{"compound": "CuIrO2", "space_group": "R-3m, No. 166", "method": "DFT-r2SCAN", "density [g/cm³]": 9.78, "energy above competing phases [meV/atom]": 179, "cohesive energy [eV/atom]": 4.74}
{"compound": "Y2NiSi3", "space_group": "P6/mmm", "method": "DFT-r2SCAN", "shear modulus [GPa]": 81, "Young's modulus [GPa]": 195}
{"compound": "K2Au3Te3", "space_group": "P-62m, No. 189", "method": "DFT-r2SCAN", "volume [Å³/atom]": 35.6}
{"compound": "MnIn14TcO24", "space_group": "P-1", "method": "DFT-r2SCAN", "bulk modulus [GPa]": 167}